DFT results

According to PBEsol at r2SCAN's lattice, a carbon-for-oxygen substitution paired with a silicon-for-hafnium substitution in ferroelectric orthorhombic hafnium oxide (q = +1, 4-coordinate O site, point group C1) has a d(C–O) at the defect of 1.419 angstrom and an interatomic distance d_Si–O from the defect Si, averaged over 3 adjacent O atoms of 1.679 angstrom.